Simulation summary

1. Nb on Ta's site in amorphous Cu50Ta50, mean over sites: DFT-r2SCAN (remark: this method missed its lab check; a learned potential made the glass; only 2 sites gave a value; sites were chosen for an easy hop of the host's atom) activation energy of the vacancy hop relative to Ta's own (barrier difference less binding) -0.10 eV